DFT results

Sc₃Ni₂Zn in Fd-3m, no. 227, Hᵢ / DFT (r2SCAN) / H–host binding energy for a single guest atom 1.06 eV / ΔV on adding one H atom -0.1 Å3 / change in total cell magnetisation on addition of one hydrogen atom 0.00 μ_B
Li₁₁Ti₂₄N₃₆ in Cmm2, no. 35, Hᵢ / DFT (r2SCAN) / H–host binding energy for a single guest atom 0.23 eV / ΔV on adding one H atom 1.9 Å3 / change in total cell magnetisation on addition of one hydrogen atom 0.00 μ_B
UNiSi₂ in Cmcm, no. 63, Hᵢ / DFT (r2SCAN) / H–host binding energy for a single guest atom -0.02 eV / ΔV on adding one H atom 0.7 Å3 / change in total cell magnetisation on addition of one hydrogen atom 0.06 μ_B
Zr2CN in R-3m, interstitial H / DFT (r2SCAN) / H–host binding energy for a single guest atom -1.31 eV / ΔV on adding one H atom 2.5 Å3 / change in total cell magnetisation on addition of one hydrogen atom 0.00 μ_B
HfNbMoN₃ in R3, no. 146, Hᵢ / DFT (r2SCAN) / H–host binding energy for a single guest atom -1.04 eV / ΔV on adding one H atom 2.6 Å3 / change in total cell magnetisation on addition of one hydrogen atom 0.00 μ_B
silver gallium telluride in I-42d, no. 122, Hᵢ / r²SCAN+rVV10 (remark: in a cell of 8 atoms, may include the filling of a band) / H–host binding energy for a single guest atom -1.39 eV
MgHf₃N₄ in Pm-3m, no. 221, Hᵢ / DFT (r2SCAN) / H–host binding energy for a single guest atom -1.70 eV
lithium hafnate in C2/c, no. 15, Hᵢ / DFT (r2SCAN) / H–host binding energy for a single guest atom -2.84 eV / ΔV on adding one H atom 6.5 Å3 / change in total cell magnetisation on addition of one hydrogen atom 1 μ_B
W₃₅C₃₆ in Cm, no. 8, Hᵢ / DFT (r2SCAN) / H–host binding energy for a single guest atom 1.12 eV / ΔV on adding one H atom 0.6 Å3 / change in total cell magnetisation on addition of one hydrogen atom 0.00 μ_B
Y3Zr2Pt3 in P63/mcm, interstitial H / DFT (r2SCAN) / H–host binding energy for a single guest atom 1.18 eV / ΔV on adding one H atom -6.1 Å3 / change in total cell magnetisation on addition of one hydrogen atom -2.93 μ_B
SrPd₉Hg₂ in I4/mmm, no. 139, Hᵢ / DFT (r2SCAN) / H–host binding energy for a single guest atom 0.65 eV / ΔV on adding one H atom 3.3 Å3 / change in total cell magnetisation on addition of one hydrogen atom 0.00 μ_B
Sr₂ZrSiO₆ in Fm-3m, no. 225, Hᵢ / DFT (r2SCAN) / H–host binding energy for a single guest atom -3.41 eV / ΔV on adding one H atom 4.1 Å3 / change in total cell magnetisation on addition of one hydrogen atom 1 μ_B